Calculations on Sc4MgRhGa2 (R-3m) with DFT (r2SCAN) yield an EFG tensor eigenvalue Vzz for Ga of 1.48 ×10²¹ V/m², a ηQ(Ga) of 0.00, an abs(CQ) for Ga of 6.13 MHz and a maximum gallium nuclear quadrupole resonance (NQR) frequency of 3.07 MHz.

With DFT (r2SCAN), we obtain for Pd5P2 (C2/c) an E_form of -0.5 eV atom⁻¹.

Calculations on K2AuTaS4 (Fddd) with r²SCAN + SOC yield a valence-band spin splitting of 0.00 meV, a k-linear spin-splitting coefficient of the valence band of 0.00 eV Å, a CB spin splitting of 0.00 meV and a CB spin-splitting coefficient α of 0.00 eV Å.

With DFT (r2SCAN), we obtain for TaCo3B2 (P6/mmm) an unscreened Drude ħω_p of 5.13 eV, a minimum unscreened plasma energy over polarizations of 3.03 eV, a lowest plasmon energy of 16.90 eV, a plasmonic FOM (−Re ε/Im ε) at 633 nm of 0.19, a solar-weighted absorptance of an optically thick sample of 38 % and a visible transmittance T_vis at a film thickness of 10 nm of 23 %.